First-principles data

## orthorhombic ordered CdS0.5Te0.5 (Pmn2_1)
DFT-PBEsol results
bulk modulus K: 50 GPa

## monoclinic ordered PdGe0.125Si0.875 (Pm)
PET-MAD-S 1.6 (machine-learned potential) results
bulk modulus K: 143 GPa

## monoclinic ordered InSe0.625S0.375 (Cm)
PET-OMAD-S+D3(BJ) (machine-learned potential) results
bulk modulus K: 35 GPa

## monoclinic O3SnZn (C2/m)
MACE-MPA-0 (machine-learned potential) results
bulk modulus K: 77 GPa

## rhombohedral AlGa4In2Sb7 (R3m)
PET-MAD-S 1.6 (machine-learned potential) results
bulk modulus K: 46 GPa

## tetragonal BS4V (I-4)
DFT-PBEsol results
bulk modulus K: 24 GPa

## zincblende AlP (F-43m)
DFT-PBEsol results
bulk modulus K: 87 GPa
lab value: bulk modulus = 95 GPa

## orthorhombic PdPtSi2 (Pmc2_1)
MACE-MPA-0 (machine-learned potential) results
bulk modulus K: 166 GPa

## rhombohedral GaLu3O6 (R-3)
DFT-PBEsol results
bulk modulus K: 168 GPa

## Na2CdSnTe4 (I-42m)
PET-OMAD-S (machine-learned potential) results
bulk modulus K: 22 GPa

## triclinic Se3TaTe5V (P1)
PET-OMat-S (machine-learned potential) results
bulk modulus K: 38 GPa

## trigonal CrPtTe2 (P-3m1)
PET-OMat-S (machine-learned potential) results
bulk modulus K: 79 GPa